Calculated properties

[r2SCAN+D4] AgCuWSe4 in I222: mass per unit volume = 6.27 g/cc, energy relative to competing phases = 36 meV per atom
[r2SCAN+rVV10] AgHSnTh in P3m1, #156: mass per unit volume = 9.81 g/cc, E_coh = 4.27 eV per atom, electronic density of states at the Fermi level N(EF) = 0.026 per eV per atom
[DFT-PBEsol] BC57CdNa7 in P1, #1: mass per unit volume = 2.16 g/cc, electronic density of states at the Fermi level N(EF) = 0.24 per eV per atom
[r2SCAN+rVV10] GaO4Sb in P21/c, #14: mass per unit volume = 6.59 g/cc, energy relative to competing phases = -102 meV per atom, E_coh = 4.74 eV per atom; vs experiment: GaO4Sb (rutile, P42/mnm): density 6.54 g/cm³
[DFT-PBE] Ir2LiMg in Fm-3m, #225: mass per unit volume = 12.42 g/cc, energy relative to competing phases = 312 meV per atom, E_coh = 4.43 eV per atom, electronic density of states at the Fermi level N(EF) = 0.98 per eV per atom
[DFT-r2SCAN] Ru2Ir7C in P-6m2: mass per unit volume = 19.56 g/cc, E_coh = 6.92 eV per atom, electronic density of states at the Fermi level N(EF) = 0.838 per eV per atom
[DFT (LDA)] Bi3Hf2Ni3 in Imm2, #44: mass per unit volume = 11.71 g/cc, electronic density of states at the Fermi level N(EF) = 0.48 per eV per atom
[rev-vdW-DF2] α-CdO4S: mass per unit volume = 4.67 g/cc, energy relative to competing phases = -87 meV per atom; vs experiment: density 4.691 g/cm³ (given as specific gravity)
[DFT-r2SCAN] Pd2Pb3 in P63/mmc: mass per unit volume = 11.51 g/cc, energy relative to competing phases = 11 meV per atom, E_coh = 3.57 eV per atom, electronic density of states at the Fermi level N(EF) = 0.36 per eV per atom
[DFT-PBEsol] MoNbSi4 in F222, #22: mass per unit volume = 6.01 g/cc, electronic density of states at the Fermi level N(EF) = 0.50 per eV per atom
[DFT-r2SCAN] LaO3Sb in P21/c, #14: mass per unit volume = 5.51 g/cc, energy relative to competing phases = 40 meV per atom, E_coh = 5.61 eV per atom
[DFT-HSE06] As2Sr in P21/m, #11: mass per unit volume = 5.09 g/cc